Calculated properties

According to r2SCAN+rVV10, an YGe(001) slab [I4₁/amd] (16.0 Å film) (remark: doubtful: it includes the strain energy of another functional's geometry) has a surface energy of 1.13 J/m^2. According to PET-OMat-S (machine-learned potential), a MgCo₃Al₂(110) slab [P4/mmm] (6.1 Å film) has a surface energy of 1.92 J/m^2. According to DFT-PBEsol, a CoCu₃(010) slab [C2/m] (4.9 Å film) has a surface energy of 2.15 J/m^2. According to DFT-PBEsol, a Zr₃CoAl₃Sn₂(101̄0) slab [P6̄2m] (18.1 Å film) has a surface energy of 1.22 J/m^2. According to PET-OMat-S (machine-learned potential), the (110) surface of Sc3Cu2 [P4/mmm] (9.1 Å film) has a surface energy of 1.05 J/m^2. At the EAM (force field) level, an AuCu₅(100) slab [Cmmm] (7.3 Å film) shows a surface energy of 1.42 J/m^2. At the DFT-PBEsol level, a ScZrRuGa(110) slab [P4mm] (9.2 Å film) shows a surface energy of 1.81 J/m^2. At the PET-OMat-S (machine-learned potential) level, a Sc₂FeIn(110) slab [P4/mmm] (9.0 Å film) shows a surface energy of 1.31 J/m^2. At the DFT-r2SCAN level, a NaVF₄(001) slab [P2₁/c] (3.7 Å film) shows a surface energy of 0.45 J/m^2. According to DFT-r2SCAN, the (11-20) surface of CuSnSb [P3m1] (4.0 Å film) has a surface energy of 0.48 J/m^2. At the HISS+SOC level, an YTaN₂O(100) slab [Pnma] (5.7 Å film) (remark: doubtful: it includes the strain energy of another functional's geometry) shows a surface energy of 1.57 J/m^2. According to TM, a Fr₃OI(101̄0) slab [P6₃/mmc] (21.1 Å film) (remark: doubtful: it includes the strain energy of another functional's geometry) has a surface energy of 0.12 J/m^2. At the DFT-HSE06 level, a Ca₂Pd₂Ga(100) slab [C2/c] (9.5 Å film) (remark: doubtful: it includes the strain energy of another functional's geometry) shows a surface energy of 0.89 J/m^2. At the r2SCAN+SOC level, a Cu₈In(100) slab [I4/mmm] (7.8 Å film) (remark: doubtful: it includes the strain energy of another functional's geometry) shows a surface energy of 1.57 J/m^2. At the DFT-r2SCAN level, a Ti₄RuFe₃(110) slab [P4/mmm] (4.2 Å film) shows a surface energy of 2.75 J/m^2. At the LDA+U level, a LiCrGe₂O₆(001) slab [C2/c] (10.2 Å film) (remark: doubtful: it includes the strain energy of another functional's geometry) shows a surface energy of 1.47 J/m^2.